Computed values

DFT-LDA predicts that WZrC2 [R-3m] (remark: doubtful) has a density of 11.14 g/cc.